Calculated properties

unsupported (101) nanosheet comprising 8 cationic layers of orthorhombic Pca21-Hf0.5Zr0.5O2, polar axis c, Hf and Zr in alternate planes, with 1 × (O replaced by 2 F) on each face per 37 Å² cell by r²SCAN+rVV10 (remark: not checked against measurements; it may have no barrier to the lower form; only metastable) → mean bond length of F bound to 1 cation (at the polarization's negative face) 1.92 Å, mean Bader charge of F bound to 1 cation (at the polarization's negative face) -0.70 e, average M–O_3c bond length on the negative polar face 2.10 Å, Bader charge averaged over O atoms bound to 3 cations on the face with negative polarization charge -1.30 e
unsupported (110) nanosheet comprising 8 cationic layers of orthorhombic Pca21-HfO2, polar axis c, with 3 HF taken up on each face per 36 Å² cell by r²SCAN+rVV10 (remark: not checked against measurements) → mean d(cation–F) for 1-coordinate F at the surface 1.97 Å, average net Bader charge of F with 1 cation neighbor at the surface -0.73 e, average surface M–F_2c bond length 2.15 Å, average Bader charge of 2-fold coordinated surface F -0.77 e, average surface M–O_3c bond length 2.08 Å, average Bader charge of 3-fold coordinated surface O -1.31 e
freestanding (010)-oriented monoclinic ZrO2 (P21/c) thin film with a thickness of 6 cation layers, with 2 × (O replaced by 2 F) on each face per 27 Å² cell by r²SCAN+rVV10 (remark: not checked against measurements) → mean d(cation–F) for 1-coordinate F at the surface 1.89 Å, average net Bader charge of F with 1 cation neighbor at the surface -0.66 e, average surface M–F_2c bond length 2.11 Å, average Bader charge of 2-fold coordinated surface F -0.74 e, average surface M–O_3c bond length 2.10 Å, average Bader charge of 3-fold coordinated surface O -1.31 e